DFT results

Within PBE+D3(BJ), B-niobia (space group C2/c, #15) (remark: doubtful) is found to have a mean distance to the closest neighbouring atom of 1.863 Å and a shortest distance between niobium and a neighbouring atom of 1.807 Å.
AuGaS3 (space group C2/c, #15) (keeping the InAuS3 lattice) was studied in PBE, where its mean distance to the closest neighbouring atom equals 2.405 Å and its average of the 6 shortest interatomic distances from the Ga site equals 2.678 Å.
Within PBEsol, Ga2In2PAs2Sb (space group Pmm2, #25) (uniaxially strained by +1.6% along [001], zero transverse strain) is found to have a mean distance to the closest neighbouring atom of 2.516 Å, a minimum distance from As to its nearest neighbors of 2.502 Å and a maximum first-shell As–neighbour separation r_max of 2.637 Å.
Within PBEsol, Fe2Ba3O5Se (space group P4/mmm, #123) (keeping the Ba3Fe2O5Te lattice) is found to have a mean distance to the closest neighbouring atom of 2.327 Å and an average of the 22 shortest interatomic distances from the Se site of 3.939 Å.
A sheet of InS (+1.5% biaxial strain in its plane) was studied in PBEsol, where its mean distance to the closest neighbouring atom equals 2.531 Å, its thickness between the outermost atoms equals 5.093 Å, its minimum distance from In to its nearest neighbors equals 2.531 Å and its maximum first-shell In–neighbour separation r_max equals 2.781 Å.
AlInZn3O6 (space group R3m, #160) (uniaxially strained by +1.5% along [11-20], zero transverse strain) was studied in PBE, where its mean distance to the closest neighbouring atom equals 1.983 Å, its minimum distance from In to its nearest neighbors equals 2.207 Å and its maximum first-shell In–neighbour separation r_max equals 2.221 Å.
ScSn3Si4 (space group Pm-3m) (on the lattice of ScSn3As4) was studied in PBE, where its mean distance to the closest neighbouring atom equals 2.872 Å and its average of the 6 shortest interatomic distances from the Si site equals 2.872 Å.
Within PBE+D3(BJ), Mo2Sn2S7Se (space group P3m1, #156) (uniaxially strained by +1.5% along [11-20], zero transverse strain) is found to have a mean distance to the closest neighbouring atom of 2.513 Å, a minimum distance from Mo to its nearest neighbors of 2.453 Å and a maximum first-shell Mo–neighbour separation r_max of 2.468 Å.